| Crystal | Space group | System | lab value | Functional | Remark | Result |
|---|---|---|---|---|---|---|
| tetragonal CoPt$_{2}$ intermetallic | I4$_{1}$/amd | (001)-oriented surface, film thickness 5.7 Å | - | MEAM (force field) | - | surface formation energy 2.26 J/m² |
| tetragonal CaPd$_{2}$In$_{7}$ intermetallic | I4/mmm | (100)-oriented surface, film thickness 9.2 Å | - | DFT (r2SCAN) | - | surface formation energy 0.79 J/m² |
| Pt7Cu2 | P-31m | neutral Cu vacancy, 27-atom cell, Pt-rich | - | hybrid DFT (HSE06) | doubtful: it includes the strain energy of another functional's geometry | defect formation enthalpy ΔH$_{f}$ 0.85 eV |
| Co3Zn | P-6m2 | (11-20) surface, 5.0 Å film | - | DFT (PBEsol) | - | net magnetization 1.21 μB per atom |
| monoclinic Ge$_{4}$Si | C2/m | neutral vacant Ge site (site 4 of 4), 30-atom host supercell | - | AM05 | - | calculated highest occupied to lowest unoccupied eigenvalue gap 0.000 eV |
| Y2Cu2O5 | C2/m | (100) surface, 17.2 Å film | - | DFT (PBEsol) | - | electron work function 4.99 eV |
| tetragonal TaVAl$_{6}$ intermetallic | P4/mmm | Ge-on-Al substitution (next to 8 Al and 4 V), Ge doping level: 16.7% | - | PBEsol+DMFT | - | largest paramagnetic-state d-shell local moment at long times 0.969 Bohr magnetons; max. d-shell μ$_{inst}$ 2.050 Bohr magnetons |
| antifluorite dilithium oxide(311) surface | - | film thickness 5.5 Å | - | hybrid DFT (HSE06) | - | calculated lowest direct band-gap energy E$_{dir}$ 3.541 eV |
| Ti3W4 | Fmm2 | (010) surface, 11.3 Å film | - | DFT (r2SCAN) | - | D(E) averaged from about 0.2 eV below to about 0.2 eV above E$_{F}$ 1.181 states/eV per atom |
| tetragonal indium orthophosphate | I4$_{1}$/amd | neutral vacant In site, 36-atom host supercell | - | DFT (PBEsol) | - | total spin magnetic moment of the cell 3 Bohr magnetons; largest single-site spin moment (m$_{max}$) 0.323 Bohr magnetons |
| scheelite lutetium vanadate(101) surface | - | film thickness 4.5 Å | - | r²SCAN+D3(BJ)-ATM | - | conduction band minimum below the vacuum level 3.37 eV |
| triclinic Ag$_{2}$CuAsO$_{4}$ | P1 | Au-on-Ag substitution (8-fold site), on 1 of 10 sublattice sites | - | SG4 | - | energy of substitution 0.99 eV |
| monoclinic Pd$_{5}$Zn$_{6}$ intermetallic | C2/m | (010)-oriented surface, film thickness 12.8 Å | - | SOGGA | doubtful: it includes the strain energy of another functional's geometry | surface formation energy 1.40 J/m² |
| orthorhombic Sn$_{3}$GeO$_{8}$ | Pmmm | neutral vacant O site (site 4 of 4), 24-atom host supercell | - | DFT (r2SCAN) | - | mean outward relaxation of the nearest neighbours around the defect -0.053 Å; maximum host-atom displacement Δr$_{max}$ 0.131 Å |
| beta-Ti3Au | Pm-3n | - | a = 5.096 Å (A15, X-ray diffraction) | DFT (r2SCAN) | - | cell length a 5.087 Å |
| monoclinic Ta$_{3}$Nb$_{2}$VC$_{6}$ (tantalum niobium vanadium carbide) | C2/m | neutral vacant Nb site, 36-site supercell, all Δμ = 0 relative to the elemental phases | - | DFT (r2SCAN) | - | defect formation enthalpy ΔH$_{f}$ 4.01 eV |
| YNi$_{2}$Sb$_{2}$ (yttrium nickel antimonide) | - | (100) surface slab, ≈9-Å-thick layer with the outermost Ni substituted by Pd, indices in the ordered crystal's lattice basis | - | hybrid DFT (HSE06) | - | calculated bandgap energy 0.00 eV |
| orthorhombic silicon(IV) selenide | - | vanadium-on-Si substitution, on 1 of 12 sublattice sites | undoped SiSe2 (phase not stated): band gap 2.4 eV | HSE06+D3 | - | calculated largest spacing between adjacent energy levels near the Fermi level 1.958 eV; calculated highest occupied to lowest unoccupied eigenvalue gap 1.958 eV; total spin magnetic moment of the cell 1 Bohr magnetons; largest single-site spin moment (m$_{max}$) 1.200 Bohr magnetons |
| monoclinic Sc$_{6}$As$_{2}$S(110) surface | C2/m | film thickness 7.0 Å | - | optPBE-vdW | doubtful: it includes the strain energy of another functional's geometry | surface formation energy 1.45 J/m² |
| orthorhombic magnesium orthovanadate | Cmce | Bi-on-Mg substitution (site 2 of 2), on 1 of 6 sublattice sites | - | DFT (r2SCAN) | - | cell length a 6.264 Å; lattice parameter b 11.69 Å; lattice constant c 8.326 Å; average distance from the dopant site to its 6 nearest neighbors 2.320 Å; change in cell volume per atom 6.607 % |
| tetragonal Mg$_{5}$Sc$_{4}$ intermetallic | I4/mmm | (101)-oriented surface, film thickness 8.4 Å | - | TM | doubtful: it includes the strain energy of another functional's geometry | surface formation energy 1.39 J/m² |
| rhombohedral Cd$_{4}$ZnSTe$_{4}$ | R3m | Se-on-Te substitution (site 1 of 4), on 1 of 16 sublattice sites | - | hybrid DFT (HSE06) | - | calculated largest spacing between adjacent energy levels near the Fermi level 1.165 eV; calculated highest occupied to lowest unoccupied eigenvalue gap 1.165 eV |
| triclinic Li$_{3}$IrO$_{4}$ (lithium iridium oxide) | P-1 | Na-on-Li substitution (site 1 of 2), on 1 of 18 sublattice sites | - | MS0 | - | calculated largest spacing between adjacent energy levels near the Fermi level 0.640 eV; calculated highest occupied to lowest unoccupied eigenvalue gap 0.640 eV |
| hexagonal ZrNb$_{3}$N$_{4}$ (zirconium niobium nitride) | P-6m2 | (11-20)-oriented surface, film thickness 7.5 Å | - | r²SCAN+D3(BJ)-ATM+SOC | - | electron work function 3.86 eV |